Simulation summary

At the DD-RSH-CAM level, Ir on Al's site in Al8SbAs7 in F-43m (an ordered alloy, on the 16e site with 3 As + 1 Sb neighbours at a mean 2.49 Å) shows a distance between Ir and its nearest neighbor As in the -1 charge state of 2.40 Å and a displacement of Ir from the lattice site in charge state -1 of 0.22 Å.

According to DD-RSH-CAM, Ir_In in ordered In0.25Al0.75As in P-43m, no. 215 (ordered alloy) has a distance between Ir and its nearest neighbor As in the +2 charge state of 2.37 Å, a displacement of Ir from the lattice site in charge state +2 of 0.02 Å, a distance between Ir and its nearest neighbor As in the +1 charge state of 2.38 Å, a displacement of Ir from the lattice site in charge state +1 of 0.07 Å, a distance between Ir and its nearest neighbor As in the 0 charge state of 2.41 Å and a displacement of Ir from the lattice site in charge state 0 of 0.01 Å.

At the r2SCAN+rVV10 level, Ir_Al in ordered AlSb0.5As0.5 in P-4m2, no. 115 (ordered alloy) shows a distance between Ir and its nearest neighbor As in the +2 charge state of 2.40 Å, a displacement of Ir from the lattice site in charge state +2 of 0.14 Å, a distance between Ir and its nearest neighbor As in the +1 charge state of 2.41 Å, a displacement of Ir from the lattice site in charge state +1 of 0.20 Å, a distance between Ir and its nearest neighbor As in the 0 charge state of 2.42 Å and a displacement of Ir from the lattice site in charge state 0 of 0.28 Å.

At the HSE06 hybrid DFT level, Ir_Ga in ordered Ga0.875Al0.125As in F-43m, no. 216 (ordered alloy, Wyckoff position 4a, coordinated by 4 As at an average distance of 2.46 Å) shows a distance between Ir and its nearest neighbor As in the +2 charge state of 2.36 Å, a displacement of Ir from the lattice site in charge state +2 of 0.06 Å, a distance between Ir and its nearest neighbor As in the +1 charge state of 2.37 Å, a displacement of Ir from the lattice site in charge state +1 of 0.02 Å, a distance between Ir and its nearest neighbor As in the 0 charge state of 2.37 Å and a displacement of Ir from the lattice site in charge state 0 of 0.17 Å.